[PET-OMAD-S (machine-learned potential)] Ca₄SeS₅ (space group Cm, monoclinic): polycrystalline shear modulus in the Voigt-Reuss-Hill approximation = 15.34 GPa, VRH Young's modulus = 41.67 GPa, ν_VRH = 0.358, aggregate compressional wave velocity V_P = 4.804 km/s, shear sound speed (polycrystalline) = 2.257 km/s, Debye temperature from elastic constants = 269.8 K
[DFT (r2SCAN)] Al₃GaSb₂Bi₂ (space group Fmm2, orthorhombic), ε_[010] = -1%, uniaxial (remark: without LO-TO splitting): highest optical phonon frequency at Γ = 322 1/cm
[DD-PBE0] HfZr3Br8 (space group R3m), on the lattice of HfZr3Cl8: calculated electronic band gap = 0.8 eV
[vdW-DF-C09] ZrSc₂MgO₆ (space group R3, rhombohedral) (remark: doubtful): hole eff. mass (directional harmonic avg.) = 2.768 mₑ